Computed values

[PBEsol] (001)-oriented Mn₅Co₆Si surface (Immm, no. 71), 17.8 Å thick: magnetic moment = 1.73 μB per atom
[LDA] GeS₂ (Fdd2, no. 43), C atom occupying a S lattice site (site 1 of 3), 1 in every 24 substituted (remark: doubtful: it includes the strain energy of another functional's geometry): substitution energy = 5.49 eV
[AM05] TiWMn₄ (F4̄3m, no. 216), Zr atom occupying a Ti lattice site, 1 in every 4 substituted (remark: doubtful: it includes the strain energy of another functional's geometry): substitution energy = 0.54 eV
[optB88-vdW] TiPd₇ (I4/mmm, no. 139): density of states within about 0.2 eV of the Fermi level = 0.870 states/eV per atom